Simulation summary

[r2SCAN] B27-titanium monoboride, (102) slab: surface formation energy = 2.99 J m⁻²
[the tool for HSE06 with many-body dispersion] 2H-tantalum(IV) selenide, scheme: MBD-FI, parts: layers: HSE06 exfoliation energy without dispersion correction = -2.9 meV/Å^2
[r2SCAN] Ir3In6Te (space group Fmm2), (001) slab: surface formation energy = 1.09 J m⁻²
[r2SCAN] Sr3Ru8O18 (space group C2/m): volume = 13.7 Å³ per atom
[r²SCAN+rVV10] Cu2HgSnTe4 (space group Cmcm): enthalpy of formation = -0.10 eV per atom
[DD-r²SCANH with spin-orbit coupling] tungstic oxide (space group R3c): difference between the lowest direct and fundamental band gaps (E_dir − E_g) in DD-r2SCANH = 0.04 eV
[r2SCAN] Ni2ZnAl (space group Fm-3m), (331) slab, no spin: surface formation energy = 1.95 J m⁻²
[r2SCAN] CsTi2W7Si18N36 (space group P-6m2): enthalpy of formation = -1.14 eV per atom
[r²SCAN+rVV10] Rh5Bi8 (space group P2/m): theoretical E_gap = 0.00 eV
[r²SCAN+rVV10] Cu2CdSiS4 (space group P-1): theoretical E_gap = 1.51 eV [measured: Cu2CdSiS4 (wurtz-stannite, Pmn21): band gap 2.45 eV (300 K, indirect)]
[r2SCAN] SrCeGd11Cu3O24 (space group P1), (101) slab (remark: may be polar): surface formation energy = 1.09 J m⁻²
[r2SCAN] ReOs2Ir (space group Cmcm): shear modulus = 263 GPa, Young modulus = 651 GPa